{"formula": "Ba3Sr4O7(011) surface", "sg": "Immm", "case": "outermost layer half a layer of O, subsurface Sr, O, Sr, O and Ba, from the bulk band edges", "xc": "DFT-r2SCAN", "electron affinity χ [eV]": 0.74}
{"formula": "Ag3InAl2Se6", "sg": "I-4", "case": "(105) surface, ending in Ag over AgSe, from the bulk band edges", "xc": "DFT-HSE06", "electron affinity χ [eV]": 4.39}
{"formula": "Ba2ZrVO6(110) surface", "sg": "I4/mmm", "case": "outermost layer Ba2O2, subsurface ZrVO4, from the bulk band edges", "xc": "DFT-HSE06", "electron affinity χ [eV]": 0.99}
{"formula": "wurtzite InAs", "sg": "P63mc", "case": "(21-30) surface, ending in InAs over InAs, from the bulk band edges", "xc": "DFT-HSE06", "electron affinity χ [eV]": 4.68, "experiment": "InAs (phase not stated): electron affinity = 4.9 eV (vacuum-cleaved surface)"}
{"formula": "double perovskite YNMO(010) surface", "case": "outermost layer O, subsurface O and Y, from the bulk band edges", "xc": "r2SCAN+U", "electron affinity χ [eV]": 4.22}
{"formula": "CsNiI3(10-11) surface", "sg": "P63/mmc", "case": "outermost layer I (out of CsI), subsurface Ni, CsI and 2 I, from the bulk band edges", "xc": "r2SCAN+U+rVV10", "electron affinity χ [eV]": 4.00}
{"formula": "MgSc2O4(110) surface", "sg": "Fd-3m", "case": "outermost layer half a layer of O, subsurface half a layer of Sc, half a layer of O and MgScO2, from the bulk band edges", "xc": "DFT-r2SCAN", "electron affinity χ [eV]": 2.18}
{"formula": "rock-salt NaCl", "sg": "Fm-3m", "case": "(100) surface, ending in NaCl over NaCl, from the bulk band edges", "xc": "DFT-r2SCAN", "electron affinity χ [eV]": 1.02, "experiment": "NaCl (rock salt, Fm-3m): electron affinity = 0.5 eV (single crystal, from lowering of Na work function at Na colloids in NaCl, photoconductivity versus photoemission threshold)"}
{"formula": "AlVMoO7", "sg": "Pnma", "case": "(100) surface, ending in O over MoO2, from the bulk band edges", "xc": "DFT-HSE06", "electron affinity χ [eV]": 5.90}
{"formula": "HfZr3O8", "sg": "I-42m", "case": "(001) surface, ending in 2 O over HfZr, from the bulk band edges", "xc": "DFT-r2SCAN", "electron affinity χ [eV]": 3.52}
{"formula": "bismuth tungstate (Bi2WO6)", "sg": "Aea2", "case": "(100) facet, outermost layer half a layer of O, subsurface O, from the bulk band edges", "xc": "DFT-HSE06", "electron affinity χ [eV]": 4.57}
{"formula": "boron subarsenide (B6As)", "sg": "R-3m", "case": "(0001) facet, outermost layer 3 B, subsurface As, from the bulk band edges", "xc": "DFT-HSE06", "electron affinity χ [eV]": 3.45}
{"formula": "stibnite antimony sulfide(100) surface", "case": "outermost layer S, subsurface Sb, from the bulk band edges", "xc": "DFT-HSE06", "electron affinity χ [eV]": 3.96}
{"formula": "CuC2NH2Br(1-10) surface", "sg": "P-1", "case": "outermost layer H, subsurface H, from the bulk band edges", "xc": "r2SCAN+rVV10", "electron affinity χ [eV]": 3.68}
{"formula": "Zn5Te4S(100) surface", "sg": "Imm2", "case": "outermost layer Zn5Te4S, subsurface Zn5Te4S, from the bulk band edges", "xc": "DFT-HSE06", "electron affinity χ [eV]": 3.56}
{"formula": "BaVO2(SeO3)F(100) surface", "sg": "Pbca", "case": "outermost layer O (out of BaO), subsurface Se, O, 2 O, Ba (out of BaO), F, V, O, O, V, F and BaO, from the bulk band edges", "xc": "DFT-HSE06", "electron affinity χ [eV]": 3.35}